formula & space group & system & functional & result \\
\hline
zinc-blende CdS & F-43m & interstitial As & r2SCAN & minimum As–S interatomic distance in charge state +2 2.26 angstrom; minimum As–S interatomic distance in charge state +1 2.32 angstrom; minimum As–S interatomic distance in charge state 0 2.21 angstrom \\
zinc-blende ZnS & F-43m & As atom occupying a S lattice site & DD-RSH-CAM & minimum As–S interatomic distance in charge state +2 2.28 angstrom; off-centre displacement of the As atom at charge +2 0.63 angstrom; minimum As–Zn interatomic distance in charge state +1 2.45 angstrom; off-centre displacement of the As atom at charge +1 0.09 angstrom; minimum As–Zn interatomic distance in charge state 0 2.38 angstrom; off-centre displacement of the As atom at charge 0 0.07 angstrom \\